Calculated properties

Crystal	Space group	Theory	E$_{mix}$ (ref. In$_{3}$GaSe$_{2}$S$_{2}$ and In$_{3}$GaSe$_{2}$Te$_{2}$, both P3m1) [meV atom⁻¹]
In9Ga3Se6Te5S	P31m	PBE+D3(BJ)	0.188